ordered In₀.₄Al₀.₆P₀.₂As₀.₈ (space group I-4m2), at 2 GPa; CAM-B3LYP; theoretical E_gap: 4.49 eV
ordered K₀.₅Li₀.₅BeSb (space group P-3m1); PBEsol; theoretical E_gap: 0.83 eV
strontium peroxide (space group Cmcm); PBEsol; theoretical E_gap: 2.50 eV
BaSr2Ga (space group P4mm); HSE06; theoretical E_gap: 0.00 eV
Nb5Pt (space group C2/m); r2SCAN; theoretical E_gap: 0.00 eV
CdGaAsSe (space group R3m); r2SCAN; theoretical E_gap: 0.60 eV
Ba2Cd2Au4ZnCu (space group C222), on the lattice of Ba2Cd2Au4ZnAg; r2SCAN+SOC; theoretical E_gap: 0.00 eV
MgYZn2Ga (space group I-4m2); HSEsol; theoretical E_gap: 0.00 eV